Calculated properties

According to DFT-r2SCAN, InAsO4 (space group Pnma) (at 300 K) has a median mean free path of heat-carrying phonons of 43 nm, a median speed of heat-carrying phonons of 2.6 km s⁻¹ and a median τ of heat-carrying phonons of 15 ps.